compound & symmetry & functional & result \\
\hline
Zr6Cs4BBr17 & P-421m & r2SCAN+rVV10 shifted to the HSE06 gap & refractive index perpendicular to the c axis at 589 nm 2.39; n (E ∥ c, λ = 589 nm) 2.40 \\
FeMn23O32 & P-1 & r2SCAN+U & effective electron mass at 21° to the [101] direction 0.97 m0; effective electron mass at 19° to the [11−1] direction 1.5 m0; effective electron mass at 18° to the [1−1−1] direction 7.0 m0 \\